Calculated properties

When NaCuCdS2 (space group P3m1) (external pressure of 6 GPa) is calculated with hybrid DFT (HSE06), the calculated smallest direct gap is 1.532 eV.
When Y3CuSe6 (space group P-1) (+1% uniaxial deformation along [001]) is calculated with PBEsol+DMFT, the calculated E_gap is 0.00 eV.
We ran BEEF-vdW on La2ScInN (space group P4/mmm) and found that its formation enthalpy is -0.86 eV per atom.
When Al6Se5S (space group P3m1) ((0001) plane strained biaxially by -1.5%) is calculated with DD-PBE0, the calculated E_gap is 2.28 eV.
We ran PBE0-1/3 on Cd3S2Te (space group Cm) (+3% biaxial strain in the (001) plane) and found that its calculated E_gap is 2.59 eV.
When Co3NiIn12 (space group Amm2) is calculated with DFT (r2SCAN), the unit cell dimension a is 7.134 Å, the b lattice parameter is 9.637 Å, the lattice parameter c is 9.614 Å, the density is 8.106 g/cm3, the nearest-neighbor distance averaged over all atoms is 2.596 Å and the minimum distance from Co to its nearest neighbors is 2.572 Å.
We ran PBEsol+DMFT on Hf2VGe2 (space group P4/mbm) and found that its largest long-lived d-shell local moment in the paramagnetic state is 0.550 μ_B, its maximum instantaneous local moment of a d shell is 1.975 μ_B and its mass enhancement factor is 1.375.
We ran r²SCAN+D3(BJ) on TlBiS (space group C2/m) and found that its formation enthalpy is -0.19 eV per atom.